Computed values

formula	symmetry	case	method	remark	result
Nb2MnPd9	P4/mmm	neutral Nb-on-Pd antisite (site 4 of 4), 24-atom cell	r2SCAN	-	density of states within about 0.4 eV of the Fermi level 0.519 states/eV per atom; spin polarisation near the Fermi level 8.53 %; net spin moment of the cell 9.214 μB; largest spin moment on one atom 4.309 μB
Nb3Au2	I4/mmm	-	vdW-DF3-opt1	-	density of states within about 0.4 eV of the Fermi level 0.673 states/eV per atom
SrAuAs(110)	No. 109	4.6 Å film	HSE03	-	computed band gap 0.3 eV
K2Pb2Ge2O7	P-3	(10-10) surface, 15.0 Å film	MACE-MPA-0 (machine-learned potential)	-	surface energy 0.5 J/m2
AlB2	No. 191	point defect Au_Al, 1 in 24	r2SCAN	-	density of states within about 0.4 eV of the Fermi level 0.130 states/eV per atom
InSbTe3	Pnma	sheet, 1 layer	HISS	-	computed smallest direct gap 1.651 eV; hole mass (harmonic mean over directions) 0.339 m_e
Ca3CdO2S2	No. 25	-	r2SCAN	doubtful	hole mass (harmonic mean over directions) 0.750 m_e
Ti2TaNbC4(110)	No. 99	11.0 Å film	HSE06	-	work function 3.7 eV
Ga8As7Sb	No. 156	point defect Al_Ga (site 8 of 8), 4.17% Al	HSE06	doubtful: differences from other cells or methods may come from unequal k-meshes, smearings or other settings	computed widest gap near the Fermi level 0.487 eV; computed gap between filled and empty levels 0.487 eV
PdCo2Ta4Se12	-	2D sheet	LDA	-	largest spin moment on one atom 0.000 μB
Pt9Zn2Sn	No. 123	point defect Cu_Pt (site 1 of 4), 1 in 18	r2SCAN	-	lattice constant a 3.950 Å; lattice constant c 11.66 Å; mean distance from the doped site to its 12 nearest neighbours 2.795 Å; change in volume per atom -0.807 %
HfTi3C2N2	R3m	(11-20) surface, 7.7 Å film	HSE06	-	work function 3.3 eV